First-principles data

* LiIrS2 (space group R-3m): HSE06 theoretical minimum direct energy gap 2.287 eV
* K2HfTeO6 (space group Fm-3m): B3PW91 theoretical minimum direct energy gap 4.543 eV
* Cu2CdSiSe4 (space group I-42m): SCAN theoretical minimum direct energy gap 0.652 eV
* WO3 (space group P21/c): M06-SX theoretical minimum direct energy gap 3.731 eV; vs experimental value: WO3 (monoclinic, P21/c): band gap 2.8 eV
* ScInS2 (space group P63/mmc): HSE03 theoretical minimum direct energy gap 2.067 eV, ΔE (vs. R3m phase) -13.38 meV/atom
* PtN2O2 (space group R-3m), +3% biaxial strain in the (0001) plane: HSE06+D3 theoretical minimum direct energy gap 3.653 eV, E(ε) − E(0) 19.79 meV/atom, ⟨σ_∥⟩ (tension positive) 7.723 GPa
* CsSnBr3 (space group I4/mcm), on the lattice of CsPbBr3: LDA theoretical minimum direct energy gap 0.473 eV
* Al2BP2As (space group I-4m2), -0.8% biaxial strain in the (001) plane: HSE06 theoretical minimum direct energy gap 1.631 eV